DFT results

Crystal, Space group, Method, Remark, Result
La2 O4, "Amm2, #38", r²SCAN, -, C11 187 GPa; C12 63.3 GPa; C13 77.2 GPa; C22 218 GPa; C23 66.2 GPa; C33 131 GPa
S6 Sn2 Te1, "P-31m, #162", r2SCAN + spin-orbit coupling, "The undoped crystal's own electrons and holes change the coefficient by 10 μV/K or more up to 10¹⁸ per cm³ at 900 K, and the second set's often at heavier doping and lower temperature too. Those values hang on the gap, and on giving electrons and holes the same relaxation time. r2SCAN usually makes a gap too narrow. HSE06 gives these bands a gap of 1.36 eV", 600 K conductivity-to-relaxation-time ratio (undoped) 0.00079 ×10¹⁸ per Ω m s; 900 K conductivity-to-relaxation-time ratio (undoped) 0.034 ×10¹⁸ per Ω m s